DFT (PBEsol) run on wurtzite cadmium selenide finished: highest zone-center phonon frequency with LO-TO splitting = 199 cm-1 [lab value: zone-centre LO phonon = 210 cm⁻¹]
hybrid DFT (HSE06) run on β-caesium sulfate finished: highest zone-center phonon frequency with LO-TO splitting = 1180 cm-1